Simulation summary

gas-phase dissociative ionization e⁻ + MoCl3(NMe2) → MoCl2(NMe2) + Cl⁺ + 2 e⁻ by B2GP-PLYP-D3(BJ)//ωB97X-D3(BJ) (remark: not checked against measurements) => thermochemical threshold energy at 0 K 16.40 eV
gas-phase DEA pathway from PH2(NCO) to the fragment anion NCO⁻ and its neutral counterpart PH2 by CCSD(T)//ωB97X-D3(BJ) (remark: not checked against measurements) => thermochemical threshold energy at 0 K -0.04 eV
the gas-phase dissociative electron attachment e⁻ + PH2Me → PH2 + CH3⁻ by r²SCAN-D4//ωB97X-D3(BJ) (remark: not checked against measurements) => thermochemical threshold energy at 0 K 2.88 eV
gas-phase dissociative ionization e⁻ + RhMe(CO)3 → Rh(CO)3⁺ + CH3 + 2 e⁻ by r²SCAN-D4//ωB97X-D3(BJ) (remark: not checked against measurements) => thermochemical threshold energy at 0 K 9.93 eV
the gas-phase ion-pair formation e⁻ + Pd(PMe3) → Pd⁻ + PMe3⁺ + e⁻ by B2GP-PLYP-D3(BJ)//ωB97X-D3(BJ) (remark: not checked against measurements) => thermochemical threshold energy at 0 K 9.46 eV
gas-phase dissociative electron attachment e⁻ + TiCpH → TiCp⁻ + H by r²SCAN-D4//ωB97X-D3(BJ) (remark: not checked against measurements; a ground state's spin is unsure; an electronic state is unsure) => thermochemical threshold energy at 0 K 2.69 eV
dissociative electron attachment to gas-phase WO2 yielding O⁻ and WO by ωB97M-V//ωB97X-D3(BJ) (remark: not checked against measurements; spin-contaminated; a ground state's spin is unsure) => thermochemical threshold energy at 0 K 5.09 eV
the gas-phase ion-pair formation e⁻ + CClBr2I → CBr2I⁺ + Cl⁻ + e⁻ by PBE0-D3(BJ)//ωB97X-D3(BJ) (remark: not checked against measurements) => thermochemical threshold energy at 0 K 6.95 eV
dissociative electron attachment to gas-phase C2F3I yielding F⁻ and CF2CI, parent molecule: trifluoroiodoethylene by B2GP-PLYP-D3(BJ)//ωB97X-D3(BJ) (remark: not checked against measurements) => thermochemical threshold energy at 0 K 1.48 eV
gas-phase ion-pair formation e⁻ + InMeCl → InMe⁺ + Cl⁻ + e⁻ by B2GP-PLYP-D3(BJ)//ωB97X-D3(BJ) (remark: not checked against measurements) => thermochemical threshold energy at 0 K 6.52 eV
gas-phase ion-pair dissociation e⁻ + CFClI2 → CFClI⁺ + I⁻ + e⁻ by r²SCAN-D4//ωB97X-D3(BJ) (remark: not checked against measurements) => thermochemical threshold energy at 0 K 6.57 eV
gas-phase reaction e + SiS → Si⁺ + S + 2e by B2GP-PLYP-D3(BJ)//ωB97X-D3(BJ) (remark: not checked against measurements) => thermochemical threshold energy at 0 K 14.18 eV
the gas-phase dissociative ionization e⁻ + AlCl2(NEtMe) → AlCl(NEtMe)⁺ (rearranged) + Cl + 2 e⁻ by PBE0-D3(BJ)//ωB97X-D3(BJ) (remark: not checked against measurements) => thermochemical threshold energy at 0 K 11.59 eV
reaction GaH(OH2)(g) + e⁻ → Ga(OH2)⁺(g) + H(g) + 2e⁻ by r²SCAN-D4//ωB97X-D3(BJ) (remark: not checked against measurements) => thermochemical threshold energy at 0 K 8.08 eV
gas-phase dissociative electron attachment e⁻ + MgH(iPr) → Mg(iPr) + H⁻ by r²SCAN-D4//ωB97X-D3(BJ) (remark: not checked against measurements) => thermochemical threshold energy at 0 K 2.06 eV
the gas-phase dissociative ionization e⁻ + SiCl3(StBu) → SiCl3 + StBu⁺ (rearranged) + 2 e⁻ by PBE0-D3(BJ)//ωB97X-D3(BJ) (remark: not checked against measurements) => thermochemical threshold energy at 0 K 9.93 eV